First-principles data

TiMo [Cmmm], (010) surface, 9.3 Å film
functional: GGA-PBEsol
remark: doubtful: it includes the strain energy of another functional's geometry
surface energy γ: 2.4 J m⁻²

InAlAs2 [No. 164], (10-10) slab, 10.0 Å film
functional: SevenNet-l3i5 (machine-learned potential)
surface energy γ: 0.4 J m⁻²